* cation-deficient rocksalt GaN with 18.8% Zr and 6.25% compensating vacancies on the cation sublattice, zero stress, one Ga36Zr9N48 special quasirandom structure (SQS): r²SCAN+rVV10 cell volume normalized per cation site 20.17 Å³
* wurtzite Zn0.67Mg0.33O with Zr on 2.08% of the cation sites and compensating vacancies on 2.08% of the cation sites, stress-free, one quasi-random Zn30Mg16ZrO48 cell: r²SCAN+rVV10 cell volume normalized per cation site 23.47 Å³, c/a 1.554, average internal parameter u 0.3987
* layered hexagonal Al0.75Sc0.25N doped with 8.33 cat% Y, held flat, εxx = εyy = -2% referred to the wurtzite phase's (0001) plane, one SQS realization, Al32Sc12Y4N48: r²SCAN+rVV10 cell volume normalized per cation site 21.04 Å³, c/a 1.458, average in-plane stress (positive = tensile, negative = compressive) -36.8 GPa
* polar orthorhombic (Pca21) Hf0.5Zr0.5O2 with Si on 6.25% of the cation sites and uncompensated vacancies on 3.12% of the O sites, stress-free, one quasi-random Hf15Zr15Si2O62 cell: r²SCAN+rVV10 (remark: the polar phase is strongly distorted) cell volume normalized per cation site 33.34 Å³, mean polar shift of the anions from ideal fluorite positions 0.208 Å